DFT results

Within PBEsol+DMFT, NiAl7 (Fm-3m) is found to have a max. long-lived d moment (PM state) of 0.026 μ_B, a max. d-shell μ_inst of 0.974 μ_B and a quasiparticle mass renormalization of 1.052.

Within PBEsol+DMFT, Ti4GePN2 (P-6m2) (same cell size and shape as V4GePN2) is found to have a max. long-lived d moment (PM state) of 0.101 μ_B, a max. d-shell μ_inst of 1.556 μ_B and a quasiparticle mass renormalization of 1.136.

Within PBEsol+DMFT, SrNiAgZn (R3m) is found to have a max. long-lived d moment (PM state) of 0.063 μ_B, a max. d-shell μ_inst of 0.882 μ_B and a quasiparticle mass renormalization of 1.169.

Within PBEsol+DMFT, Nb3Co2Al3 (P-62m) is found to have a max. long-lived d moment (PM state) of 0.389 μ_B, a max. d-shell μ_inst of 1.752 μ_B and a quasiparticle mass renormalization of 1.402.

Within PBEsol+DMFT, PtNi7 (Fm-3m) is found to have a max. long-lived d moment (PM state) of 0.477 μ_B, a max. d-shell μ_inst of 1.047 μ_B and a quasiparticle mass renormalization of 2.311.

Within PBEsol+DMFT, CsCl-type iron monosilicide (+1% (001) biaxial strain) is found to have a max. long-lived d moment (PM state) of 0.118 μ_B, a max. d-shell μ_inst of 1.560 μ_B and a quasiparticle mass renormalization of 1.293.

Within PBEsol+DMFT, Zr5TiN6 (P-3m1) is found to have a max. long-lived d moment (PM state) of 0.107 μ_B, a max. d-shell μ_inst of 1.405 μ_B and a quasiparticle mass renormalization of 1.049.

Within PBEsol+DMFT, YMnRuP2 (I-4m2) is found to have a max. long-lived d moment (PM state) of 0.379 μ_B, a max. d-shell μ_inst of 1.923 μ_B and a quasiparticle mass renormalization of 1.300.

Within PBEsol+DMFT, dimolybdenum nitride (Pnnm) is found to have a max. long-lived d moment (PM state) of 0.107 μ_B, a max. d-shell μ_inst of 1.758 μ_B and a quasiparticle mass renormalization of 1.151.

Within PBEsol+DMFT, LiLaCoCu (C2) is found to have a max. long-lived d moment (PM state) of 0.240 μ_B, a max. d-shell μ_inst of 1.422 μ_B and a quasiparticle mass renormalization of 1.345.

Within PBEsol+DMFT, HfWNbC3 (I4mm) is found to have a max. long-lived d moment (PM state) of 0.040 μ_B, a max. d-shell μ_inst of 1.654 μ_B and a quasiparticle mass renormalization of 1.018.

Sr2LaFe3O9 (P-3m1) was studied in PBEsol+DMFT, where its max. long-lived d moment (PM state) equals 3.981 μ_B and its max. d-shell μ_inst equals 4.108 μ_B.

Within PBEsol+DMFT, CrCu3Te3Se (R3m) is found to have a max. long-lived d moment (PM state) of 1.803 μ_B, a max. d-shell μ_inst of 2.641 μ_B and a quasiparticle mass renormalization of 3.002.

Within PBEsol+DMFT, Co6ZnGaGe4 (P6/mmm) is found to have a max. long-lived d moment (PM state) of 0.334 μ_B, a max. d-shell μ_inst of 1.384 μ_B and a quasiparticle mass renormalization of 1.615.

Within PBEsol+DMFT, MgTi (Cmme) is found to have a max. long-lived d moment (PM state) of 0.142 μ_B, a max. d-shell μ_inst of 1.712 μ_B and a quasiparticle mass renormalization of 1.181.

ZrTiGe (I4/mmm) was studied in PBEsol+DMFT, where its max. long-lived d moment (PM state) equals 0.338 μ_B, its max. d-shell μ_inst equals 1.665 μ_B and its quasiparticle mass renormalization equals 1.254.